With HSE06, we obtain for a neutral As-on-Bi antisite defect (AsBi) in Pd5BiAs in P4/mmm, no. 123 (28-atom host supercell) a density of states within about 0.4 eV of the Fermi level of 0.424 states/eV per atom.

With r²SCAN, we obtain for Mn at the Ni position (MnNi) (site 2 of 2) in TiCoNi6 in P4/mmm, no. 123 (substituted fraction x = 1/24) a lattice constant a of 5.021 Å, a lattice constant c of 3.541 Å, a mean distance from the doped site to its 12 nearest neighbours of 2.535 Å and a change in volume per atom of 0.909 %.

With r²SCAN, we obtain for the (100) surface of TaRhNiZn in I-4m2, no. 119 (5.8 Å thick) a density of states within about 0.2 eV of the Fermi level of 0.690 states/eV per atom.

With r²SCAN, we obtain for the (110) surface of Ir2ZnGa in P4/mmm, no. 123 (8.5 Å thick) a mean distance to the nearest neighbour of 2.559 Å, a distance between the film's outermost nuclei of 6.668 Å and a shortest distance between two atoms of 2.520 Å.

With HISS, we obtain for the (010) surface of Ba3IrO6 in C2/m, no. 12 (9.0 Å thick) (remark: not the ground state) a largest spin moment on one atom of 1.589 μB.

Calculations on the (11-20) surface of Nb4ZnSnC2 in P-6m2 (6.3 Å film) with HSE06 yield a work function of 3.72 eV.

With AM05, we obtain for a neutral Ca interstitial in CaMg8Al4 in C2/m (26-atom cell, from the pure elements) (remark: doubtful: it includes the strain energy of another functional's geometry) a formation energy of 1.86 eV.

With B3PW91, we obtain for AgAuSnS2Te in Cc (remark: doubtful: it includes the strain energy of another functional's geometry) an energy of mixing from Ag2SnS2Te and Au2SnS2Te in the Cmc21 structure of 10.89 meV/atom.

Calculations on the (001) surface of Nb3WMo8 in Immm, no. 71 (4.7 Å thick) with r²SCAN yield a surface energy of 3.75 J/m2.

Calculations on a neutral He interstitial in V4GeSiN2 in P-6m2 (32-atom cell, from the pure elements) with PET-MAD-S 1.6 (machine-learned potential) yield a formation energy of 4.24 eV.

Calculations on InBiO2 in R-3m, no. 166 with HSE06 yield a density of states within about 0.2 eV of the Fermi level of 0.119 states/eV per atom.

With r²SCAN, we obtain for the (101) surface of Hf2Ni2Sn in P4_2/mnm, no. 136 (9.7 Å thick) a work function of 3.89 eV.

With EV93, we obtain for Ge at the Bi position (GeBi) in BaBi2Al2O7 in R32, no. 155 (substituted fraction x = 1/8) a net spin moment of the cell of 1.001 μB and a largest spin moment on one atom of 0.307 μB.

With r²SCAN, we obtain for a neutral vacancy on the Rh sublattice (VRh) (site 2 of 3) in Rh3Cu in C2/m, no. 12 (copper-rich, 32 atoms/cell) a formation energy of 1.53 eV.

Calculations on Mg2Sc3Pd3 in P6_3/mcm, no. 193 with HSE06 yield a density of states within about 0.4 eV of the Fermi level of 0.615 states/eV per atom.

With MACE-MPA-0 (machine-learned potential), we obtain for Hf6ZrTi2 in P6/mmm a bulk modulus of 125 GPa.

With GGA-PBEsol, we obtain for the (010) surface of R-Nb2O5 in C2/m (3.8 Å film) an ionization potential of 6.74 eV. As measured, Nb2O5 (phase not stated) has an ionisation energy of 7.79 eV.

With optB88-vdW, we obtain for a neutral vacancy on the Y sublattice (VY) in Y3PtAl3Si2 in P-62m, no. 189 (27-site supercell, all Δμ = 0 relative to the elemental phases) (remark: doubtful: it includes the strain energy of another functional's geometry) a formation energy of 2.53 eV.

Calculations on Ti at the Nb position (TiNb) in Cr3Si-type Nb3Rh (substituted fraction x = 1/24) with GGA-PBEsol yield a substitution energy of -0.39 eV.

With r²SCAN, we obtain for Cd at the Mg position (CdMg) (10-fold site) in BaMg8Al4 in I4/mmm, no. 139 (substituted fraction x = 1/32) a substitution energy of -0.14 eV.

Calculations on Mg5Pd4Sn in P4/mmm, no. 123 with GGA-PBEsol yield a lowest optical phonon at the zone centre (negative if imaginary) of 40.91 cm⁻¹.

Calculations on a neutral vacancy on the Zn sublattice (VZn) (site 1 of 2) in CdHg3Zn2Te6 in Pm, no. 6 (24-site supercell, all Δμ = 0 relative to the elemental phases) with SCAN (remark: doubtful: it includes the strain energy of another functional's geometry) yield a formation energy of 2.08 eV.

With vdW-DF-C09, we obtain for Ba3ScHf2O9 in P-3m1, no. 164 a density of states within about 0.4 eV of the Fermi level of 0.585 states/eV per atom.

Calculations on the (110) surface of TiRh8 in I4/mmm (11.4 Å film) with PET-OMAD-S (machine-learned potential) yield a surface energy of 2.34 J/m2.

Calculations on the (101) surface of La5Ga4Al in P4/mmm (10.9 Å film) with HISS yield a computed band gap of 0.00 eV.

With PET-OMat-S (machine-learned potential), we obtain for Y4Ru3Ni in I4/mmm a volume of 19.6 Å³/atom.

With GGA-PBEsol, we obtain for the (100) surface of Sc2Si3 in Fdd2, no. 43 (9.0 Å thick) a surface energy of 1.34 J/m2.

Calculations on the (100) surface of BaNiGe in Pnma, no. 62 (11.7 Å thick) with r²SCAN yield a mean distance to the nearest neighbour of 2.577 Å, a distance between the film's outermost nuclei of 10.54 Å and a shortest distance between two atoms of 2.276 Å.

With HSE06, we obtain for a film with its surfaces parallel to the (100) planes of Pd4Au4Bi (roughly 9 angstroms thick, using the ordered phase's crystallographic axes, outermost gold atoms replaced by cadmium) a computed band gap of 0.00 eV.

With rev-vdW-DF2, we obtain for the (110) surface of BaScAuTe3 in P21/m (11.5 Å film) an electron affinity of 3.52 eV.

With HSE06+D3(BJ), we obtain for Bi at the S position (Bi_S) (site 4 of 4) in WVS2Se2 in P1, no. 1 (substituted fraction x = 1/8) (remark: doubtful: the cells may differ in a second way, such as a distortion that only some of them made, so their differences needn't come from the stated change) a substitution energy of 2.29 eV.

Calculations on Ni substituting for Pd in BaPdAg2Ga4 in R-3m (1 in 4) with r²SCAN yield a lattice constant a of 4.390 Å, a lattice constant c of 29.50 Å, a mean distance from the doped site to its 8 nearest neighbours of 2.581 Å and a change in volume per atom of -0.948 %.